With BEEF-vdW, we obtain for a phosphorus-for-nitrogen substitution (P_N) (site 1 of 2) in Zr3CN2 [P-6m2] (1 of 12 replaced) (remark: doubtful: it includes the strain energy of another functional's geometry) a substitution energy of 2.5 eV. Calculations on an aluminum-for-zinc substitution (Al_Zn) (site 1 of 4) in Zn6SeTe5 [Pmm2] (1 of 12 replaced) with r²SCAN+SOC (remark: doubtful: it includes the strain energy of another functional's geometry) yield a substitution energy of 1.3 eV. With r²SCAN, we obtain for a nitrogen-for-oxygen substitution (N_O) (next to 2 Cu) in YCuO3 [Pbcm] (1 of 24 replaced) a substitution energy of 4.2 eV. With r²SCAN, we obtain for a rhenium-for-tungsten substitution (Re_W) in HfWSi [Pnma] (1 of 8 replaced) a substitution energy of 0.0 eV. Calculations on an yttrium-for-lanthanum substitution (Y_La) in LaSc5Al4 [P4/mmm] (1 of 4 replaced) with r²SCAN yield a substitution energy of 0.1 eV. With r²SCAN-L, we obtain for a titanium-for-tantalum substitution (Ti_Ta) in Ba3LaTa2O9 [P-3m1] (1 of 6 replaced) (remark: doubtful: it includes the strain energy of another functional's geometry) a substitution energy of -1.6 eV. Calculations on Hf substituting for Zr in Zr2GaN [P63/mmc] (1 in 16) with PBEsol yield a substitution energy of 0.1 eV. Calculations on a rhodium-for-aluminum substitution (Rh_Al) in α2-Ti3Al (1 of 6 replaced) with r²SCAN+SOC yield a substitution energy of 0.5 eV.